Calculated properties

compound & space group & method & N(E) within ~0.2 eV of E$_F$ [states/eV per atom] & G$_H$ [GPa] & E$_{VRH}$ [GPa] & C11 [GPa] & C12 [GPa] & C13 [GPa] \\
\hline
Zr$_2$TaC$_3$ & I4/mmm, no. 139 & PBEsol & 0.239 & 200.0 & 480.8 & 521.3 & 171.4 & 109.6 \\